Calculated properties

ordered NiGe0.5Si0.5 in P21/m, (010) slab, 6.8-Å-thick slab
functional: r²SCAN
density of states within about 0.2 eV of the Fermi energy: 0.399 states/eV per atom

ordered Ga0.5Al0.5Sb in Cm
functional: DFT-LDA
density of states within about 0.2 eV of the Fermi energy: 0.406 states/eV per atom
average Fermi velocity: 8.931 10⁵ m/s